First-principles data

[r2SCAN+rVV10] bond-switching model of amorphous SiO2 at normal density, reaction Si-O + HF → Si-F + H-O of one molecule with one Si-O bond, at the bond with the lowest TS energy found (remark: barely checked against measurements; the glass is a bond-switching model; probably about 0.2 eV too low, to judge by coupled cluster on molecules; the attacked bond doesn't fully break): activation barrier (from the molecule's lowest state beside the bond) = 0.62 eV
[HSE06-D3(BJ)//r2SCAN+rVV10] stepped Si(001)-(2×1) (rebonded SB steps, otherwise clean), reaction H* + H* → H2(g) (recombinative desorption) at the two atoms of the upper terrace's last dimer (Si-H and Si-H), surface cell area 4.73 nm² (remark: r2SCAN+rVV10 missed its lab check on barriers; the steps were kept buckled, though a level form with spins is lower in some methods): activation barrier = 2.40 eV, reverse barrier (from the adsorbed products) = 0.48 eV